Calculated properties

According to SevenNet-0 (machine-learned potential), the Ti-Ru-Fe compound Ti4RuFe3 (space group P4/mmm, #123) has a bulk modulus B of 177 GPa.
According to GGA-PBEsol, Sc3URe8 (space group P3m1) has a ΔHf of -0.17 eV/atom.
At the r²SCAN level, the Fe-Pt-Ni compound FePtNi2 (space group Pm, #6) shows a V/N of 12.3 Å³ per atom.
According to MACE-MPA-0 (machine-learned potential), Sr2AlBiO6 (strontium aluminum bismuth oxide) (space group I4/m, #87) has a lowest zone-centre optic mode frequency (negative when imaginary) of -63.95 1/cm.
At the HSE level, the La-Y-Ru-Cu compound LaYRuCu (space group F-43m, #216) shows a density of electronic states g(E) within roughly 0.2 eV on either side of the Fermi level of 0.538 states/eV per atom and a ⟨vF⟩ of 5.628 10⁵ m/s.
At the PET-OMAD-S (machine-learned potential) level, HfWC (hafnium tungsten carbide) (space group P31m, #157) shows an elastic tensor component C44 of 140.7 GPa and a ν_VRH of 0.271.
According to r²SCAN, the (110) surface plane of Ga2V2O7 (gallium vanadium oxide) (space group C2/m, #12) (4.9-Å-thick slab) has a γ_surf of 0.92 J/m^2.
At the HSE level, the (001) surface plane of CsAu2F7 (cesium gold fluoride) (space group C2/c, #15) (6.3-Å-thick slab) shows an ionization energy of 9.23 eV.
At the r²SCAN level, a freestanding sheet of Hf2S2TeSe shows an ionization energy of 5.66 eV.
At the TASK level, ThNpO2Se2 (space group Imma, #74) shows a magnetization M of 0.50 μB/atom.
According to GGA-PBEsol, V5RuGa2 (space group P-4m2) has a density of electronic states g(E) within roughly 0.4 eV on either side of the Fermi level of 1.024 states/eV per atom.
According to r²SCAN, the point defect Sn_{Si} (site 5 of 7) in Si11C (space group Pmm2, #25) (1 in every 44 substituted) has a length of lattice vector a of 3.726 angstrom, a b of 11.28 angstrom, a c-axis length of 5.276 angstrom, a ⟨d⟩ from the doped site to its 4 NNs of 2.515 angstrom and a change in average atomic volume of 1.231 %.